| compound | space group | system | method | remark | formation energy [eV] |
|---|---|---|---|---|---|
| ordered Mg0.8Zn0.2Rh | P4/mmm | neutral Zn monovacancy (V_Zn), 40-atom supercell, referenced to the pure elements | rMS-RPBEl | doubtful: it includes the strain energy of another functional's geometry | 3.05 |
| Sr2HfPtO6 | C2/m | neutral Pt-on-Sr antisite, 30-atom cell, from the pure elements | r²SCAN | - | 8.32 |
| Al9Ca2Y | R-3m | neutral Ca-on-Al antisite defect (Ca_Al) (site 2 of 3), 48-atom supercell, referenced to the pure elements | PBEsol | doubtful | 0.94 |
| Bi2Pb2Po2S3 | P-3m1 | neutral H interstitial (H_i), 36-atom supercell, referenced to the pure elements | r²SCAN+rVV10 | doubtful: the cell's symmetry or starting geometry may have kept it from a lower structure | 1.99 |
| C2HfN3Ti4 | R3m | neutral C monovacancy (V_C) (next to 6 Ti), 40-atom supercell, referenced to the pure elements | r²SCAN | - | 1.37 |
| Al3Ga4Sb7 | P1 | neutral Al-on-Ga antisite defect (Al_Ga) (site 2 of 2), 28-atom supercell, referenced to the pure elements | LDA | doubtful: it includes the strain energy of another functional's geometry | -0.05 |
| AsAu5Mg | P4/mmm | neutral As monovacancy (V_As), 28-atom supercell, referenced to the pure elements | HSE06 | doubtful: it includes the strain energy of another functional's geometry | -0.04 |
| CdO (cadmium oxide) | I4/m | neutral Cd monovacancy (V_Cd), supercell of 24 atoms, under cadmium-rich conditions | PBEsol | - | 4.59 |